We ran GGA-PBEsol on Ni_{Mg} in Mg2C3 (magnesium carbide) in Pnnm (12.5% Ni substitution) (remark: doubtful: the moment doesn't fit the electron count, so bands are partly filled on this k-mesh) and found that its cell spin magnetic moment is 1.549 μB and its largest local magnetic moment (spin contribution) is 0.862 μB. When the SrPO3F(001) surface in P21/c (10.3 Å thick film) is calculated with r²SCAN, the surface energy is 0.4 J/m^2.